Simulation summary

With r2SCAN, we obtain for Au2Ba8IrZn (space group P2/m) a bulk modulus of 18 GPa.
Calculations on ScCoSn2 (space group Cmcm) with r2SCAN yield a theoretical band gap of 0.0 eV.
Calculations on AlLiNaO12P3Ti (space group C2) with r2SCAN yield a theoretical least direct gap of 3.18 eV.
Calculations on Cl6MgRbTl (space group P312) with r²SCAN with spin–orbit coupling yield a valence spin splitting of 5 meV and a conduction spin splitting of 0.00 meV.
Calculations on LaPd5Sb (space group R-3) with r2SCAN yield a states at Fermi level with spin-orbit coupling of 0.31 per eV per atom.
With r²SCAN+rVV10, we obtain for KNa2NbBr8 (space group P-1) a nearest neighbours (Nb–Br) of 2.51 Å, a nearest neighbours (Na–Br) of 2.80 Å and a nearest neighbours (K–Br) of 3.15 Å.
With r²SCAN+rVV10, we obtain for hexagonal AmI3 a theoretical whole band gap of the insulating spin of 4.08 eV.
With r²SCAN with spin–orbit coupling, we obtain for C11H14N2O4 (space group P21) a valence spin splitting of 0.00 meV and a conduction spin splitting of 0.00 meV.
With r²SCAN+rVV10, we obtain for ordered BeI0.5Cl1.5 (space group Cm) a volume of 26 Å³/atom.
Calculations on Pd5Pt4Rh (space group C2/m) with r2SCAN yield an electrons per atom (filled shells, Rh 4d) of 8.1, a band centre from the Fermi level (filled shells, Rh 4d) of -2.72 eV, an electrons per atom (filled shells, Pd 4d) of 9.2, a band centre from the Fermi level (filled shells, Pd 4d) of -2.70 eV, an electrons per atom (filled shells, Pt 5d) of 8.9 and a band centre from the Fermi level (filled shells, Pt 5d) of -3.32 eV.
With r2SCAN, we obtain for Ge2La5Te (space group I4/mcm) a net spin moment (with spin-orbit coupling) of 2.90 μB per formula unit.
Calculations on C16H14N2O10 (space group P-1) with HSE06 yield a theoretical band gap of 3.3 eV.